Calculated properties

compound & case & method & remark & result \\
\hline
anatase TiO2:H (I41/amd) with H_O on 3.12% of O sites, 1.8×10²¹ cm⁻³ & regularly spaced neutral dopants, constrained to the pristine r2SCAN cell, no SO coupling & LAK on r2SCAN geometries & not checked against measurements & dopant scattering potential for electrons (rms matrix element times cell volume, between states 0.66 Å⁻¹ apart and 0.12 eV from the band edge) 9 eV Å³ \\
ZnO (P63mc) with Ti on 1.39% of the Zn sites (5.9×10²⁰ cm⁻³) & periodic array of neutral dopants, at the undoped r2SCAN lattice, no spin-orbit coupling & r2SCAN & not checked against measurements & dopant scattering potential for electrons (rms matrix element times cell volume, between states 0.40 Å⁻¹ apart and 0.54 eV from the band edge) 45 eV Å³ \\
substitutionally F-doped MgZnO2 (Pmc21, 6.25% of O sites, 2.6×10²¹ cm⁻³) & ordered alloy, periodic array of neutral dopants, site beside 2 Mg and 2 Zn, at the undoped r2SCAN lattice, site symmetry m, no spin-orbit coupling & HSE06 on r2SCAN geometries & not checked against measurements; another form is close in energy, and other methods may prefer it & dopant scattering potential for electrons (rms matrix element times cell volume, between states 0.96 Å⁻¹ apart and 1.88 eV from the band edge) 27 eV Å³ \\
antimony-doped c-SrTiO3 (Pm-3m) (Sb on 12.5% of Ti sites, 2.1×10²¹ Sb atoms per cm³) & regularly spaced neutral dopants, constrained to the pristine r2SCAN cell, no SO coupling & LAK on r2SCAN geometries & not checked against measurements; forms that distort the whole host were lower & dopant scattering potential for electrons (rms matrix element times cell volume, between states 0.80 Å⁻¹ apart and 0.09 eV from the band edge) 68 eV Å³ \\